Calculated properties

tetragonal Ag2MgSiTe4 [I-4, #82]
functional: WC
mh* (harmonic average over directions): 0.252 m_0

cubic IrSnV [F-43m, #216]
functional: r2SCAN
mh* (harmonic average over directions): 0.887 m_0

tetragonal Ca3N2OZn [P4/mmm, #123]
functional: vdW-DF2
mh* (harmonic average over directions): 0.707 m_0

chalcopyrite zinc silicon nitride
functional: LDA
mh* (harmonic average over directions): 1.173 m_0
Voigt–Reuss–Hill shear modulus: 124.2 GPa
VRH Young's modulus: 315.2 GPa
elastic stiffness coefficient c11: 333.4 GPa
elastic stiffness coefficient c12: 167.0 GPa

trigonal MgO2Sr [P3_121, #152]
functional: LDA
remark: doubtful
mh* (harmonic average over directions): 3.221 m_0

rhombohedral BaO6Sc2Sn [R3, #146]
functional: r2SCAN
remark: doubtful
mh* (harmonic average over directions): 2.870 m_0

orthorhombic Br3ClPbSr [Pmm2, #25]
functional: PBEsol
remark: doubtful
mh* (harmonic average over directions): 1.188 m_0

CsSbTe2 [R3m]
functional: PBEsol
remark: doubtful
mh* (harmonic average over directions): 1.365 m_0

rhombohedral Au3CsP2Rb2 [R-3m, #166]
functional: r2SCAN
mh* (harmonic average over directions): 0.666 m_0

monoclinic AlGaO8Ta2 [Cm, #8]
functional: vdW-DF-cx+U
remark: doubtful
mh* (harmonic average over directions): 2.885 m_0

tetragonal AsKNa2O4 [I-42m, #121]
functional: r2SCAN
remark: doubtful
mh* (harmonic average over directions): 4.404 m_0

triclinic AlInSe3TeZn [P1, #1]
functional: PBEsol
mh* (harmonic average over directions): 0.237 m_0
Voigt–Reuss–Hill shear modulus: 20.02 GPa
VRH Young's modulus: 50.85 GPa
Poisson's ratio νH in the Hill approximation: 0.270
polycrystalline longitudinal sound velocity: 3.527 km/s

Rb2SeF4Br2 [I4/mmm]
functional: vdW-DF3-opt2
remark: doubtful
mh* (harmonic average over directions): 0.595 m_0

NaIn3P2Te2 [P-4m2]
functional: HISS+SOC
remark: doubtful
mh* (harmonic average over directions): 0.343 m_0

trigonal CaF6NaSc [P3, #143]
functional: TASK
remark: doubtful
mh* (harmonic average over directions): 4.807 m_0

trigonal Ga2S5Zn2 [P-3m1, #164]
functional: r²SCAN+D3(BJ)
mh* (harmonic average over directions): 0.726 m_0

tetragonal B2C2Sr [I4/mcm, #140]
functional: PBEsol
remark: doubtful: the gap is so narrow that the bands may be inverted
mh* (harmonic average over directions): 0.513 m_0

PdO2 [P-3m1]
functional: r²SCAN+rVV10
mh* (harmonic average over directions): 3.211 m_0

Ba2ZrS2Se2 [I4/mmm]
functional: TASK
remark: doubtful
mh* (harmonic average over directions): 0.696 m_0

TiW2O8 [P-3m1]
functional: r²SCAN+D3(BJ)
mh* (harmonic average over directions): 3.722 m_0

cubic AgLi7O4 [P-43m, #215]
functional: MS-PBEl
mh* (harmonic average over directions): 1.825 m_0

trigonal AlCl6Cs2Li [P-3m1, #164]
functional: r²SCAN-L
mh* (harmonic average over directions): 2.176 m_0

MgCd3Se3S [R3m]
functional: PBEsol
mh* (harmonic average over directions): 0.277 m_0
max. Γ phonon freq. (computed cell): 318.2 cm^-1
MgCd3S4–MgCd3Se4 mixing energy (P-43m endmembers as reference): 4.188 meV per atom
Voigt–Reuss–Hill shear modulus: 15.67 GPa
VRH Young's modulus: 42.77 GPa
Poisson's ratio νH in the Hill approximation: 0.365

monoclinic CaCl4InTl [Cm, #8]
functional: PBEsol
mh* (harmonic average over directions): 1.659 m_0
max. Γ phonon freq. (computed cell): 238.8 cm^-1

rhombohedral CaO6Sc2Ti [R-3, #148]
functional: MS1
remark: doubtful
mh* (harmonic average over directions): 1.175 m_0

monoclinic As4CdHgSr4 [Cm, #8]
functional: HISS
mh* (harmonic average over directions): 0.286 m_0
max. Γ phonon freq. (computed cell): 184.5 cm^-1

monoclinic AgAlSSe3Zn2 [Cm, #8]
functional: PBEsol
mh* (harmonic average over directions): 0.325 m_0
Voigt–Reuss–Hill shear modulus: 24.57 GPa
VRH Young's modulus: 65.63 GPa
max. Γ phonon freq. (computed cell): 408.8 cm^-1
AgZn2AlSe4–AgZn2AlS4 mixing energy (I-42m endmembers as reference): 3.672 meV per atom
Poisson's ratio νH in the Hill approximation: 0.336

orthorhombic CdMg2STe2 [C222, #21]
functional: PBEsol
mh* (harmonic average over directions): 0.487 m_0

monoclinic ClTeTl3 [C2/m, #12]
functional: rVV10
remark: doubtful: the gap is so narrow that the bands may be inverted
mh* (harmonic average over directions): 0.453 m_0

monoclinic Br3Fr2I2Li3 [C2/m, #12]
functional: SOGGA
mh* (harmonic average over directions): 0.970 m_0

monoclinic NaSbO2 (sodium antimonite) [C2/c, #15]
functional: PBEsol
remark: doubtful: it relaxed to a cell whose proportions differ from the given one's by over 8%
mh* (harmonic average over directions): 0.876 m_0
Voigt–Reuss–Hill shear modulus: 23.55 GPa
VRH Young's modulus: 59.33 GPa
Poisson's ratio νH in the Hill approximation: 0.260
polycrystalline longitudinal sound velocity: 3.869 km/s

Mg4ZnCdAs4 [Cm]
functional: rev-vdW-DF2
remark: doubtful: the gap is so narrow that the bands may be inverted
mh* (harmonic average over directions): 0.332 m_0